Computed values

Compound & System & Functional & Remark & Result \\
\hline
amorphous phase of In-Ga-Zn-O with 4:2:3 cation stoichiometry & O atom (bonded to 1 In, 1 Ga and 2 Zn; 3.32 Å from the defect) at an O vacancy (charge +2; the missing O was bonded to 1 In, 1 Ga and 1 Zn; nearest metals Zn at 2.0 Å, Ga at 2.5 Å, In at 2.5 Å, Zn at 3.2 Å and Ga at 3.6 Å) & HSE06 on r²SCAN geometries & such values missed their lab check; a learned potential made the glass & ¹⁷O quadrupole coupling constant (C_Q) 3.61 MHz \\
single Mo adatom on one layer of pseudomorphic Ir on Ru(0001) & - & DFT-PBEsol & the same calculation in r2SCAN+rVV10 missed its lab check on metal adatoms; the added element's arrangement is assumed & Ead, free-atom reference (negative for exothermic adsorption) -5.817 eV \\
reaction TaCl5(g) + 2 SiCl4(g) + 13/2 H2(g) → TaSi2(s) + 13 HCl(g) & - & RPBE//rev-vdW-DF2 & this method missed its lab check, putting depositions too far uphill & reaction energy (electronic) 7.89 eV; reaction free energy at 200 °C with each gas at 1 bar 5.27 eV; reaction free energy at 300 °C with each gas at 1 bar 4.71 eV; reaction free energy at 400 °C with each gas at 1 bar 4.17 eV \\
polar orthorhombic (Pca21) HfO2 with Mg on 3.12% of the cation sites and compensating vacancies on 1.56% of the O sites & (111) film at -1% biaxial strain, one quasi-random Hf31MgO63 cell & r²SCAN+rVV10 & - & cell volume divided by the number of cation sites 32.76 Å³; average polar distortion amplitude per anion, measured from the fluorite positions 0.280 Å; mean in-plane stress (tensile positive) -3.7 GPa \\